At the r2SCAN meta-GGA level, a scandium-on-niobium substitution (Sc_Nb) in ferroelectric LiNbO₃ (R3c, #161) (remark: the spin is unsure) shows a unpaired electrons (charge +4) of 2, a unpaired electrons (charge +1) of 1, a unpaired electrons (charge 0) of 0.0 and a unpaired electrons (charge -2) of 0.0.